formula & symmetry & case & theory & remark & dislocation binding energy for a Fermi level 0.51 eV above the valence band maximum, positive if attractive [eV] & dislocation binding energy for a Fermi level 2.07 eV above the valence band maximum, positive if attractive [eV] \\
\hline
silicon carbide (SiC) & P6$_3$mc, No. 186 & substitutional Al on the Si site at the Si-core 90° Shockley partial in the basal plane, 4H polytype, Burgers vector 1/3⟨1-100⟩, line along ⟨11-20⟩, glide plane (0001), core structure: glide set, with the single-period reconstruction, one defect per 12.3 Å of line & DFT (r2SCAN) & this method missed its lab check in Si & 1.40 & 0.45 \\